DFT results

Task: estimate the r2SCAN+rVV10 result for one H2O molecule in a-Y₂Si₂O₇ (at one cell's bottleneck, in a ring of 4 Y, 3 Si and 7 O atoms, centred 1.3 Å from the nearest atom of the undisturbed glass, closest contact H to O 1.39 Å) (remark: not checked against measurements; a learned potential made the glass; bonds of the glass change; for the intact gas, which may also react with the glass; one of the path's saddles is unconfirmed, so the barrier may be too low; a lower path may be missing; the top is approximate, as no saddle converged).
Answer: barrier to permeation (highest point of the easiest path through the glass, relative to the free gas) 0.92 eV, barrier to diffusion (highest point of the easiest path through the glass, relative to the lowest site) 2.16 eV and zero-point correction to the barrier to permeation 0.08 eV

Task: estimate the r2SCAN+rVV10 result for one HF molecule in a-GeS₂ (at one cell's bottleneck, centred 2.71 Å from the nearest atom of the undisturbed glass, closest contact H to S 2.42 Å) (remark: not checked against measurements; a learned potential made the glass).
Answer: barrier to permeation (highest point of the easiest path through the glass, relative to the free gas) -0.13 eV, barrier to diffusion (highest point of the easiest path through the glass, relative to the lowest site) 0.33 eV and zero-point correction to the barrier to permeation 0.03 eV

Task: estimate the r2SCAN on r2SCAN+rVV10 geometries result for one NO molecule in amorphous As2Se3 (remark: not checked against measurements; a learned potential made the glass; the search can miss sites where the gas takes an electron or reacts; in some cells a lower path may be missing, or what the saddle joins is unconfirmed, or the gas is partly an ion, which semilocal DFT favours, or the gas only turns or shifts at the saddle, or the barrier is only a lower bound for its path).
Answer: barrier to permeation (highest point of the easiest path through the glass, relative to the free gas, median over 5 cells) 0.70 eV and barrier to diffusion (highest point of the easiest path through the glass, relative to the lowest site, median over 5 cells) 0.79 eV